Simulation summary

Q: What does transition-state theory on r2SCAN+rVV10 give for the reaction Si-H* + NiCp2 → Si-Ni(C5H5)* + CpH (ligand exchange on a hydrogen-ended surface) on Si(100)-2×1 with both atoms of every dimer capped by a single H (A = 1.18 nm² per surface cell) (remark: not checked against measurements; a spin crossing wasn't calculated; its electronic state is in doubt)?
A: The log10 of the rate constant of crossing the barrier in s⁻¹ (from the adsorbed state, 100 °C) is 2.0, the log10 of the rate constant of crossing the barrier in s⁻¹ (from the adsorbed state, 200 °C) is 4.2, the log10 of the rate constant of crossing the barrier in s⁻¹ (from the adsorbed state, 300 °C) is 5.6 and the log10 of the rate constant of crossing the barrier in s⁻¹ (from the adsorbed state, 400 °C) is 6.6.

Task: estimate the RPBE on rescaled r2SCAN geometries result for an unsupported 0.76-nm-thick nanosheet with (10-10) faces, made of titanium (Ti) (space group P63/mmc) (6 atomic planes, top and bottom Ti-terminated and truncated 0.85 Å above the next plane, [0001] transport at 300 K) (remark: not checked against measurements; a lower magnetic state may have been missed; the relaxation wasn't fully converged; functionals differ widely on its moments).
Answer: ballistic conductance per width 6.11 G₀/nm, ballistic conductance per cross-sectional area 0.614 ×10¹⁵ S/m², ratio to the bulk's ballistic conductance per area 0.890, ratio to the bulk's conductivity (at the same constant relaxation time) 0.565 and share of the ballistic conductance in the majority spin channel 69 %

Task: estimate the HSE06 result for Cl on N's site beside Cl on N's site in free-standing monolayer h-BN (remark: such values missed their lab check).
Answer: transition level above valence band (+1/0) -0.08 eV and transition level relative to the vacuum level (+1/0) -6.65 eV

Task: estimate the r2SCAN with HSE06 band edges result for Gd on Hf's site in HfZrO4 (space group P21) (an ordered alloy, with the pure elements as reservoirs) (remark: the guest's 4f shell is frozen; not checked against measurements).
Answer: formation energy with Fermi level in mid gap 1.10 eV and most stable charge with Fermi level in mid gap -1 e

Q: What does r2SCAN ΔSCF on r2SCAN+rVV10 geometries give for a surface Zr atom (bonded to 6 O, and to N of the adsorbate; 1.3 Å below the adsorbate-free surface's top heavy atom) beside the adsorbed product of the step O-H* + O-Hf(NMe2)3* → (O)2Hf(NMe2)2* + HNMe2 (earlier: Hf(NMe2)4 binds at O-H and loses NMe2 as HNMe2) on hydroxylated m-ZrO2(-111) slab with 4.5 bridge-bonded OH per nm² of surface (surface coverage 0.75 nm⁻²) (remark: its lab check passed, but had no case like this; its calibration, in a metal, may not carry over; the product may have lower forms; less sure for a transition metal in a compound)?
A: The core-level Zr 3d5/2 binding energy (from the vacuum level of the adsorbate-free surface, calibrated to one measured line) is 185.98 eV.

Q: What does r2SCAN give for an O atom (bonded to 2 In and 2 Ga; 2.29 Å from the defect) at an O vacancy (charge +2; the missing O was bonded to 1 In and 2 Ga; nearest metals Ga at 2.1 Å, In at 2.2 Å, Ga at 2.6 Å, Ga at 2.8 Å and In at 3.6 Å) in amorphous oxide of In and Ga in the atomic ratio 2:1 (remark: such values missed their lab check; a learned potential made the glass; includes a lasting rearrangement of the glass)?
A: The quadrupole coupling C_Q of ¹⁷O is -2.95 MHz and the field-gradient asymmetry η is 0.44.

Q: What does rev-vdW-DF2 give for the reaction CCCHCO* → CHCC* + CO* on Ir(100) (remark: this method missed its lab check)?
A: The activation barrier from the adsorbed reactant is 0.83 eV.

Task: estimate the PBEsol result for the zinc interstitial in zinc-blende gallium arsenide (q = +1, spin S = 1/2) (remark: from a small supercell, whose images affect the defect strongly).
Answer: on-site force constant of Zn (in any direction) 4.6 eV/Å²

Task: estimate the HSE06 on r2SCAN geometries result for Sb_P at the In core of the 30° Shockley partial dislocation in indium phosphide (InP) (space group F-43m) (Burgers vector 1/6⟨112⟩, line along ⟨110⟩, glide plane (111), core structure: glide set, with its core atoms paired along the line, one defect per 16.7 Å of line) (remark: the same calculation in r2SCAN missed its lab check in Si).
Answer: binding energy to the dislocation (positive if they attract, Fermi level 0.83 eV above the valence band) 0.35 eV and binding energy to the dislocation (positive if they attract, Fermi level 1.33 eV above the valence band) 0.33 eV

Q: What does r2SCAN give for a periodically ordered alloy containing 1 Pt_Mo per 16 Mo lattice sites in molybdenum (Mo) (space group Im-3m) (Mo15Pt cell in Pm-3m, no net charge, uniaxial-stress tension in [100], other stress components zero)?
A: The transverse strain (along [010], at 1% tensile strain) is -0.3 %, the transverse strain (along [010], at 2.5% tensile strain) is -0.7 %, the transverse strain (along [010], at 5% tensile strain) is -1.4 %, the transverse strain (along [010], at 7.5% tensile strain) is -2.2 %, the transverse strain (along [010], at 10% tensile strain) is -2.9 % and the transverse strain (along [010], at 11.2% tensile strain) is -3.4 %.

Q: What does r2SCAN with half a core hole give for an O atom (of a hydroxyl; neighbours In at 2.18 Å (which has 5 O), In at 2.30 Å (6 O), In at 2.63 Å (6 O); H at 0.978 Å; 0.98 Å from the defect) at interstitial H (charge +1; as a hydroxyl; nearest metals Zn at 2.7 Å, In at 2.7 Å, In at 2.9 Å, Zn at 3.0 Å and In at 3.2 Å) in amorphous oxide of In and Zn in the atomic ratio 2:1 (remark: such values missed their lab check; a learned potential made the glass)?
A: The shift of the onset of the O K-edge absorption (relative to the same atom without the defect) is 2.11 eV and the shift of the centroid of the O K-edge absorption (relative to the same atom without the defect) is 1.38 eV.

Task: estimate the DD-RSH-CAM result for a substitutional gadolinium impurity at the aluminum site in normal spinel magnesium aluminate (remark: a further charge may be stable).
Answer: highest stable charge 1 e

Q: What does r2SCAN+rVV10 give for atomic N adsorbed on the clean GaP(110) surface (coverage of 0.80 nm⁻²) (remark: a bond of the surface opens)?
A: The shortest bond from adsorbate N to surface Ga is 1.89 Å and the shortest bond from adsorbate N to surface P is 1.67 Å.

Task: estimate the RPBE on rescaled r2SCAN geometries result for decohesion at a (001) layer of interstitial hydrogen atoms in molybdenum disilicide (MoSi2) (space group I4/mmm) (C11b structure, 2.44 H per nm² or 1 per 4 primitive cells of the plane, charge-neutral cell, cleaved between atomic planes 1.33 Å apart, Si-terminated on both sides) (remark: not checked against measurements).
Answer: change in the relaxed work of separation per H atom (its segregation energy from the crystal to the new surface, negative if it embrittles) -1.80 eV, relative change in the relaxed work of separation (from the pure crystal's) -15.9 % and relaxed work of separation (both faces together) 3.66 J/m²

Task: estimate the r2SCAN ΔSCF on r2SCAN+rVV10 geometries result for a surface Al atom (bonded to 3 N, and to N of the adsorbate; 1.7 Å below the adsorbate-free surface's top heavy atom) beside intact adsorbed HNMe2 on AlN(0001) with 3/4 ML of F (1 ML = one per top-layer Al atom) (surface coverage 1.00 nm⁻²) (remark: its lab check passed, but had no case like this; the slab has an unscreened polarization field; the slab's own field lowers the top's lines by roughly 0.55 eV against the substrate's; its calibration, in a metal, may not carry over; a bond of the surface opens).
Answer: core-level Al 2p3/2 binding energy (from the vacuum level of the adsorbate-free surface, calibrated to one measured line) 80.14 eV

Task: estimate the HSE06 result for a substitutional calcium impurity at the aluminum site paired with a substitutional zirconium impurity at the aluminum site in α-alumina (charge -1, spin 1/2, about C3 symmetry, nucleus: O with 3 Al at 1.82 to 1.97 Å and 1 Zr at 2.08 Å, 2.08 Å from the atom with the most spin, mean of 3 alike).
Answer: principal ¹⁷O hyperfine value (smallest in size) 3.52 MHz, principal ¹⁷O hyperfine value (middle in size) 3.84 MHz, principal ¹⁷O hyperfine value (largest in size) -5.02 MHz and core-polarization part of the isotropic ¹⁷O hyperfine coupling 1.31 MHz

Q: What does HSE06 give for a Ga atom (bonded to 4 O at 1.80 to 1.94 Å; bonded to the added O; 5.4 Å into the amorphous InGaZnO4 from the interface) at interstitial O (charge 0; 5.3 Å into the amorphous InGaZnO4 from the interface) in a stack of amorphous Al2O3 on amorphous InGaZnO4 (remark: one small model of the interface; includes a wider rearrangement of the stack)?
A: The intrinsic-atomic-orbital (IAO) charge of Ga (ground state) is 1.11 e.

Q: What does r2SCAN+rVV10 give for a Cl atom (bonded to Al, and to Ga of the surface; one of 2 alike) of intact adsorbed AlCl3 on clean GaN(10-10) slab (surface coverage 1.01 nm⁻²) (remark: at best metastable, as a reacted form is lower)?
A: The bond length Cl-Al is 2.40 Å, the bond length Cl-Ga (to the surface) is 2.37 Å and the height above the adsorbate-free surface's top heavy atom is 2.1 Å.

Q: What does PBEsol give for silicon and tin co-doped ZrO2, antipolar orthorhombic phase (Pbca), at 3.12% and 3.12% of cation sites, respectively (σ = 0, single SQS configuration, Zr30SiSnO64) (remark: not checked against measurements)?
A: The shortest edge of the pseudocubic cell is 5.012 Å, the middle edge of the pseudocubic cell is 5.070 Å and the longest edge of the pseudocubic cell is 5.229 Å.

Q: What does BEEF-vdW on rev-vdW-DF2 geometries give for an ordered monolayer of the phosphonic acid C6H6F9O3P (R-PO(OH)2 → RPO3H* + H*, R = 1H,1H,2H,2H-perfluorohexyl, H* on a surface anion) on clean TiO2 anatase (101) (packing density 2.07 molecules/nm², 2 per supercell) (remark: this kind of calculation missed its lab check; such changes were mostly too negative)?
A: The change in work function on coating (the step in the vacuum level, with no band bending) is -0.10 eV.

Task: estimate the harmonic transition-state theory on optB88-vdW//rev-vdW-DF2 result for the reaction Si3H8* → SiH3SiHSiH3* + H* on Ru/Si-terminated CsCl-type RuSi(110) precovered with 3.1 PF3 per nm² (0.97 nm² cell) (remark: the same calculation in rev-vdW-DF2 missed its lab check on clean surfaces' barriers; an adsorbate has partly split; it may split as it lands).
Answer: log10 of the forward rate constant in s⁻¹ (200 °C) 5.8, log10 of the forward rate constant in s⁻¹ (300 °C) 7.1 and log10 of the forward rate constant in s⁻¹ (400 °C) 7.9

Q: What does r2SCAN+rVV10 give for the band of the antisymmetric stretch of H bonded to Ru and Si (mixed with the symmetric stretch of H bonded to Ru and Si; 2 modes per cell) at the reacting site after the step SiH3(NiPr2) → SiH3* + NiPr2* on bare Ru(0001) surface (in-plane cell area of 1.0 nm²) (remark: not checked against measurements; the product may have lower forms)?
A: The infrared intensity (per cell, field normal to the surface) is 3.1 km/mol.

Task: estimate the r2SCAN+rVV10 result for Zn_3/O-TiN(111) (full O layer on the next N sites) (most stable flat-lying geometry) (remark: an idealized termination; the flat form isn't level).
Answer: shortest Zn-Zn distance within the cluster 2.32 Å, shortest distance to a surface O atom 1.91 Å, net Bader charge on the cluster 1.51 e, net Hirshfeld spin moment on the cluster 0.0 μB and adhesion energy against the free cluster frozen in this shape (positive if bound) 3.10 eV

Q: What does r2SCAN+rVV10 give for a C atom (in C2H5; bonded to 2 H and C, and to Ga of the surface) of reacted AlEt3 (split into C4H10Al (on Ga and O) and C2H5 (on Ga)) on pristine (010) facet of β-phase Ga2O3 (surface coverage 0.73 nm⁻²) (remark: the surface is metastable, as it has a lower form; other products may be lower)?
A: The shortest bond length C-H is 1.09 Å, the longest bond length C-H is 1.10 Å, the bond length C-C is 1.53 Å, the bond length C-Ga (to the surface) is 1.96 Å and the height above the adsorbate-free surface's top heavy atom is 1.8 Å.